First-principles data

With PET-OMat-S (machine-learned potential), we obtain for the Pt-Ag compound Pt<sub>5</sub>Ag<sub>4</sub> [I4/mmm] an enthalpy of formation of 0.02 eV/atom.